Simulation summary

At the r2SCAN level, Np2N [P-3m1, trigonal] shows a nearest-neighbour spacing d(Np–Np) of 2.43 Å and a distance between the nearest neptunium and nitrogen atoms of 2.44 Å.
According to r2SCAN, Y2Mn17C3 [R3, rhombohedral] has a distance between the nearest manganese and carbon atoms of 1.93 Å, a nearest-neighbour spacing d(Mn–Mn) of 2.51 Å and a distance between the nearest yttrium and carbon atoms of 2.57 Å.
According to r²SCAN+rVV10, CaYInBr6 [P-31c, trigonal] has a distance between the nearest yttrium and bromine atoms of 2.80 Å, a distance between the nearest calcium and bromine atoms of 2.88 Å and a distance between the nearest indium and bromine atoms of 3.25 Å.
According to r²SCAN+rVV10, ordered Rb2Ge0.5Si0.5Se3 [Cm, monoclinic] has a distance between the nearest silicon and selenium atoms of 2.22 Å, a distance between the nearest germanium and selenium atoms of 2.29 Å and a distance between the nearest rubidium and selenium atoms of 3.34 Å.
At the r²SCAN+rVV10 level, Cs2ThBr5Cl [I4mm] shows a distance between the nearest thorium and chlorine atoms of 2.66 Å, a distance between the nearest thorium and bromine atoms of 2.83 Å and a distance between the nearest cesium and bromine atoms of 3.89 Å.
At the r2SCAN level, Ca2GaSi2 [C2/m, monoclinic] shows a nearest-neighbour spacing d(Si–Si) of 2.30 Å, a distance between the nearest gallium and silicon atoms of 2.45 Å and a distance between the nearest calcium and silicon atoms of 2.98 Å.
According to r²SCAN+rVV10, Sr2GaAsTe5 [Cmc21, orthorhombic] has a distance between the nearest gallium and tellurium atoms of 2.59 Å, a distance between the nearest arsenic and tellurium atoms of 2.68 Å and a distance between the nearest strontium and tellurium atoms of 3.32 Å.
At the r2SCAN level, Eu7H12Cl2 [P-6, hexagonal] shows a distance between the nearest europium and hydrogen atoms of 2.33 Å and a distance between the nearest europium and chlorine atoms of 3.02 Å.
At the r²SCAN+rVV10 level, Cs2Na2TiTe4 [C222, orthorhombic] shows a distance between the nearest titanium and tellurium atoms of 2.63 Å, a distance between the nearest sodium and tellurium atoms of 3.00 Å and a distance between the nearest cesium and tellurium atoms of 3.92 Å.
According to r2SCAN, Ag2GeP2 [I-42d] has a distance between the nearest germanium and phosphorus atoms of 2.33 Å and a distance between the nearest silver and phosphorus atoms of 2.51 Å.
According to r2SCAN, Cs2NaErF6 double perovskite has a distance between the nearest erbium and fluorine atoms of 2.15 Å, a distance between the nearest sodium and fluorine atoms of 2.34 Å and a distance between the nearest cesium and fluorine atoms of 3.18 Å.
According to r2SCAN, AgAu6Sn [P-6m2, hexagonal] has a nearest-neighbour spacing d(Au–Au) of 2.89 Å, a distance between the nearest silver and gold atoms of 2.92 Å and a distance between the nearest gold and tin atoms of 2.92 Å.